DFT results

formula; symmetry; system; functional; remark; result
clean Si(001)-(2×1) apart from the reaction site; -; "reaction SiH3* → SiH2* + H* (decomposition of an adsorbed fragment; the group's H moves to a surface Si atom that is bonded to its site, and its Si atom bonds to a surface Si atom that is bonded to its site) at neighbouring atoms of two dimers in one row (Si-SiH3 and Si-H), 2.36 nm² supercell"; RPBE//r2SCAN+rVV10; "r2SCAN+rVV10 missed its lab check on barriers; a state with two lone dangling bonds may have a lower, spin-polarized form"; "activation energy 0.58 eV; ΔE‡_rev 0.55 eV"
RuAl; Pm-3m; free-standing 0.45 nm thick (100) film, 3 atomic layers, both faces Al-terminated, 300 K, current along [011]; PBEsol + non-self-consistent spin-orbit coupling on rescaled r2SCAN geometries; "not checked against measurements; run without spin, though it may be magnetic"; "Sharvin conductance per unit width 3.57 G₀/nm; ballistic conductance per unit cross-sectional area 0.619 ×10¹⁵ S/m²; ballistic conductance per area normalized to the bulk value 0.463; σ/σ_bulk (same constant τ) 0.350"
gas-phase reaction Rh(hfac)(CO)2 + NH3 → Rh(NH2)(CO)2 + Hhfac; -; hfac: hexafluoroacetylacetonato; r2SCAN-D4//PBE0-D3(BJ); not checked against measurements; enthalpy change of the reaction at 298 K 160.8 kJ/mol
Ru(C6H6)(chd) adsorbed on Ru(0001); -; chd: 1,3-cyclohexadiene; r2SCAN+rVV10//rev-vdW-DF2; the same calculation in rev-vdW-DF2 missed its lab check on binding energies; "ΔG_ads (harmonic approximation, 200 °C, 10 Pa) -0.84 eV; ΔG_ads (harmonic approximation, 300 °C, 10 Pa) -0.57 eV; ΔG_ads (harmonic approximation, 400 °C, 10 Pa) -0.30 eV"
reaction BCl2(OH)(g) + e⁻ → BCl2⁻(g) + OH(g); -; -; r2SCAN-D4//ωB97X-D3(BJ); not checked against measurements; thermodynamic threshold energy at 0 K 4.94 eV
single Sr atom on free-standing graphene with a divacancy whose rim is decorated with one H on each of its 4 atoms; -; -; RPBE on r2SCAN+rVV10 geometries; the same calculation in r2SCAN+rVV10 missed its lab check; "binding energy at the most stable site, relative to the free atom (positive = bound) 0.69 eV; E_TS (through-sheet penetration, free atom = 0) 2.38 eV; most favorable site energy, adatom on the perfect sheet as reference -0.33 eV; energy relative to an adatom on the pristine sheet at the transition state for passing through 2.74 eV"
the gas-phase reaction WFCl5 → WFCl4 + Cl; -; -; a collision-limit estimate on r2SCAN-D4//PBE0-D3(BJ); not checked against measurements; "log10 of an upper bound on the high-pressure rate constant in s⁻¹ at 200 °C -10.1; log10 of an upper bound on the high-pressure rate constant in s⁻¹ at 300 °C -5.3; log10 of an upper bound on the high-pressure rate constant in s⁻¹ at 400 °C -1.9"
bare W(110); -; "Si2Cl6 adsorbed on a full inhibitor layer of (dimethylamino)trimethylsilane (bound by SiMe3(NMe2) → SiC5H14N* + ½ H2; 2.0 per nm²), less one molecule per cell,, 1.48 nm² cell, gas at 10 Pa"; transition-state theory on rev-vdW-DF2//r2SCAN+rVV10; "not checked against measurements; its electronic state is in doubt; with estimated vibrations"; log₁₀ of the equilibrium fractional surface coverage of the undissociated molecule at 400 °C, reactions excluded -7.9
a-InGaZnO4 at a low density of 4.75 g/cm³; -; O atom (bonded to 2 In, 1 Ga and 1 Zn at 1.90 to 2.22 Å), quenched sample no. 5, free of defects; LAK on r2SCAN geometries; "such values missed their lab check; a learned potential made the glass"; C_Q(¹⁷O) -1.71 MHz
two-atom system of uncharged Mg and Mo in free space; -; most stable electronic state found within the spin-unrestricted approach; scalar-relativistic r2SCAN; spin-contaminated, so the true ground state's may differ; "number of unpaired electrons (n_α − n_β) at r = 0.2 Å 2; number of unpaired electrons (n_α − n_β) at r = 0.5 Å 2; number of unpaired electrons (n_α − n_β) at r = 0.6 Å 2; number of unpaired electrons (n_α − n_β) at r = 0.7 Å 2; number of unpaired electrons (n_α − n_β) at r = 1.4 Å 2; number of unpaired electrons (n_α − n_β) at r = 1.5 Å 2"
exchange reaction Hf(CH3O)4(g) + Al(CH3)3(g) → Hf(CH3O)3(CH3)(g) + Al(CH3O)(CH3)2(g); -; -; collision-limit rate theory on r2SCAN-D4//ωB97X-D3(BJ); "not checked against measurements; no saddle was found, and the real rate may be far lower; one step's saddle wasn't found in DFT; the pair may be trapped as a complex"; "upper limit to log₁₀ k at 100 °C (high-pressure limit, k in cm³ molecule⁻¹ s⁻¹) -12.0; upper limit to log₁₀ k at 200 °C (high-pressure limit, k in cm³ molecule⁻¹ s⁻¹) -11.1; upper limit to log₁₀ k at 300 °C (high-pressure limit, k in cm³ molecule⁻¹ s⁻¹) -10.5; upper limit to log₁₀ k at 400 °C (high-pressure limit, k in cm³ molecule⁻¹ s⁻¹) -10.1"
amorphous Ga-Zn oxide (Ga:Zn = 1:5); -; "O atom (bonded to 4 Zn; 3.25 Å from the defect) at interstitial H (charge -1; as a hydroxyl; nearest metals Zn at 2.4 Å, Zn at 2.4 Å, Zn at 2.6 Å, Zn at 2.6 Å and Zn at 3.3 Å)"; LAK on r2SCAN geometries; "such values missed their lab check; a learned potential made the glass; it may ionize in a larger cell; metals trap two of the electrons, and in HSE06 such forms are almost never as stable as charge +1; includes a lasting rearrangement of the glass; the sign means little, as η is near 1"; C_Q(¹⁷O) -2.50 MHz
HfO2 (polar orthorhombic Pca2₁) doped with Dy on 6.25% of the cation sublattice and charge-balanced by vacancies on 1.56% of O sites; -; σ = 0, Hf30Dy2O63 SQS (one configuration), monodomain, direction 1 = longest axis, direction 3 = +P defined from the fluorite structure; r2SCAN+rVV10; not checked against measurements; "second-order elastic constant C11 388 GPa; second-order elastic constant C22 396 GPa; second-order elastic constant C33 390 GPa; second-order elastic constant C23 130 GPa; second-order elastic constant C13 119 GPa; second-order elastic constant C12 153 GPa"
two-atom system of uncharged B and Br in free space; -; pair potential normalized to the Coulomb repulsion of the bare nuclei, lowest electronic state obtained; scalar-relativistic r2SCAN; not checked against measurements; "Coulomb screening function at an internuclear distance of 1.5 Å -0.00124; Coulomb screening function at an internuclear distance of 1.6 Å -0.00219"
rock-salt YP; Fm-3m; r2SCAN structure; r2SCAN; -; ρλ at constant λ 103 ×10⁻¹⁶ Ω m²
Σ5 (310)[001] symmetric tilt coincidence-site-lattice boundary in CsCl-type RhAl with Cu occupying the Rh site; -; solute replacing Rh at 2.1 Å from the GB plane, coverage of 1 atom per 0.84 nm²; r2SCAN; not checked against measurements; segregation energy relative to a substitutional site in bulk RhAl (negative = favorable segregation) -0.35 eV
a-In-Ga-O (cation ratio In:Ga = 3:1); -; O atom (bonded to 3 In and 1 Ga at 2.02 to 2.30 Å), quenched sample no. 3, free of defects; r2SCAN with semicore states; "such values missed their lab check; a learned potential made the glass"; C_Q(¹⁷O) 1.88 MHz
reactant complex of the gas-phase reaction Hf(MeCp)2(CH3)2 + Si(OH)2(OSiH3)2 → Hf(OSi(OH)(OSiH3)2)(MeCp)(CH3)2 + MeCpH; -; "singlet; second reactant: a molecular model of a geminal silanol; surface modeled: silica; MeCpH: 1-methylcyclopentadiene"; PBE0-D3(BJ)//ωB97X-D3(BJ); not checked against measurements; 298 K enthalpy referenced to the isolated reactants -34.1 kJ/mol
V_N near the Si3N4/GaN interface on the polar faces of GaN; -; 3.9 Å into the GaN from interface 1, the Ga face, (0001), of GaN against Si3N4, at a site bonded to 4 Ga, Fermi level at the VBM of GaN, against N2 molecules; HSE06; "one site in one model; not checked against measurements"; "formation energy of the defect with charge q = +3 0.10 eV; formation energy of the defect with charge q = +2 0.62 eV; formation energy of the defect with charge q = +1 1.03 eV; formation energy of the defect with charge q = 0 3.86 eV; formation energy of the defect with charge q = -1 6.96 eV"
gaseous SiCl3(NEtMe)⁻; -; doublet, anion of: trichloro(ethylmethylamino)silane; ωB97X-D3(BJ); -; "distance from the Si centre to the nearest ligand Cl atom 2.125 Å; center-to-ligand d_max(Si–Cl) 2.296 Å; silicon–nitrogen distance 1.736 Å; minimum bond angle θ(Cl–Si–Cl) 96 °; largest chlorine–silicon–chlorine bond angle 156 °; minimum Cl-Si-N angle 97 °"
clean Si(001)-(2×1) apart from the reaction site; -; "reaction BH2* → BH* + H* (decomposition of an adsorbed fragment; the group's H moves to a surface Si atom that is three or more bonds from its site, and its B atom bonds to a surface Si atom that is two bonds from its site) at the two atoms of one dimer (Si-BH2 and Ge-H), 2.36 nm² supercell"; rev-vdW-DF2//r2SCAN+rVV10; "not checked against measurements; the starting surface may have a lower form"; reaction energy ΔE -0.88 eV
reaction dmbd* → CH3C(CH2)C(CH2)CH2* + H* on Ru/Si-terminated CsCl-type RuSi(110); -; dmbd: 2,3-dimethylbutadiene; rev-vdW-DF2; not checked against measurements; reaction energy with each species adsorbed separately 0.60 eV
amorphous In-Ga-Zn oxide (In:Ga:Zn = 1:4:1); -; "Ga atom (bonded to 4 O; 3.03 Å from the defect) at an O vacancy holding one H (charge -1; as H on metal; the missing O was bonded to 1 In and 2 Ga; nearest metals Ga at 1.7 Å, In at 1.8 Å, Ga at 2.3 Å, Ga at 3.2 Å and Ga at 3.3 Å)"; r2SCAN; "such values missed their lab check; a learned potential made the glass; metals trap two of the electrons, and in HSE06 such forms are almost never as stable as charge +1"; "⁷¹Ga quadrupolar coupling constant C_Q 17.9 MHz; asymmetry parameter η of the electric field gradient tensor 0.76"
t-phase Hf0.5Zr0.5O2 (space group P42/nmc) with 18.8 cation% Ce; -; σ = 0, single SQS configuration, Hf13Zr13Ce6O64; r2SCAN+rVV10; "this method missed its lab check; the tetragonal cell is distorted, and is tetragonal only on average"; "mean strain-clamped static permittivity, electronic plus ionic 33.1; smallest principal component of the clamped static dielectric tensor 26.2; middle principal static relative permittivity at fixed strain 31.6; largest principal static dielectric constant at fixed strain 41.5"
single Mo adatom on a single pseudomorphic layer of Co on Cu(100); -; -; RPBE; "not checked against measurements; the adatom is metastable, as it's lower once it enters or rearranges the surface; the added element's arrangement is assumed"; "activation energy for adatom hopping along the easiest direction 0.688 eV; activation barrier for atomic exchange between the adatom and the surface layer 0.389 eV"
gaseous CH2tBu; -; name: neopentyl radical; binary-encounter-Bethe (BEB) theory on Hartree-Fock orbitals with an ωB97M-V threshold; not checked against measurements; "10 eV total electron ionisation (EI) cross-section 0.203 Å²; 12 eV total electron ionisation (EI) cross-section 0.403 Å²; 15 eV total electron ionisation (EI) cross-section 1.33 Å²; 20 eV total electron ionisation (EI) cross-section 4.21 Å²; 30 eV total electron ionisation (EI) cross-section 8.67 Å²; 50 eV total electron ionisation (EI) cross-section 12.5 Å²"
C1 (CaF2-type) CoSi2 with Cl substituted on Si sites at the Σ11 (113)[1-10] symmetric tilt grain boundary; -; replacing the most tightly squeezed silicon atom, one solute atom for every 0.94 nm²; r2SCAN; "not checked against measurements; may not be fully relaxed"; segregation energy relative to a substitutional site in bulk CoSi2 (negative = favorable segregation) -0.28 eV
the aqueous equilibrium [Ga(H2O)6]³⁺ + SO3²⁻ ⇌ [Ga(SO3)(H2O)5]⁺ + H2O; -; ligand, in any protonation state: sulfite; ωB97M-V/C-PCM//B3LYP-D4 with no outer waters; the same calculation in ωB97M-V/SMD missed its lab check; lg K for complex formation at 25 °C 40.1
gas-phase reaction W(O)HCl3 → WOCl2 + HCl; -; -; r2SCAN-D4//PBE0-D3(BJ); "not checked against measurements; a ground state's spin is unsure"; enthalpy change of the reaction at 298 K 179.0 kJ/mol
amorphous indium gallium zinc oxide with an atomic ratio of In:Ga:Zn = 10:1:1; -; "O atom (bonded to 4 In; 2.65 Å from the defect) at interstitial H (charge -1; as a hydroxyl; nearest metals Ga at 2.4 Å, In at 2.4 Å, Zn at 2.6 Å, In at 2.8 Å and In at 3.1 Å)"; HSE06 on r2SCAN geometries; "such values missed their lab check; a learned potential made the glass; metals trap two of the electrons, and in HSE06 such forms are almost never as stable as charge +1; includes a lasting rearrangement of the glass"; C_Q(¹⁷O) -3.26 MHz
L10 PtZn; P4/mmm; grain-boundary-free, perfectly rough surfaces (p = 0), orientationally averaged; RPBE + a Boltzmann size-effect model; "not checked against measurements; its bulk resistivity comes from a calculation that missed its lab check"; "electrical resistivity as a 5 nm thin film at 295 K 13.4 μΩ cm; electrical resistivity as a 10 nm thin film at 295 K 8.98 μΩ cm; electrical resistivity as a 20 nm thin film at 295 K 6.47 μΩ cm; electrical resistivity as a 50 nm thin film at 295 K 4.79 μΩ cm"
surface reaction Ti(NH2)I3_ads → Ti(NH)I3_ads + H_ads on TiN(100), N/Ti termination; -; -; harmonic transition-state theory on optB88-vdW//rev-vdW-DF2; the same calculation in rev-vdW-DF2 missed its lab check on barriers; "log10(k_1/s⁻¹), forward step, T = 200 °C 0.2; log10(k_1/s⁻¹), forward step, T = 300 °C 2.4; log10(k_1/s⁻¹), forward step, T = 400 °C 4.0; log10 of the reverse rate coefficient in s⁻¹ per surface site at 300 °C, for unit coverages of the reacting species 6.2"